Simulation summary

crystal & system & method & remark & Ru 3d5/2 binding energy (referenced to the Fermi level, calibrated to one measured line) [eV] & Ru 3d5/2 chemical shift referenced to the substrate's own Ru 3d5/2 line [eV] \\
\hline
clean (0001) surface of ruthenium & surface Ru atom (bonded to 9 Ru, and to O of the adsorbate; 0.1 Å above the adsorbate-free surface's top heavy atom; one of 3 alike) beside the adsorbed product of the step OMe* → O* + CH3* (earlier: OMe is adsorbed alone), coverage = 0.99/nm2 & PBEsol ΔSCF on r2SCAN+rVV10 geometries & the product may have lower forms & 279.98 & -0.02 \\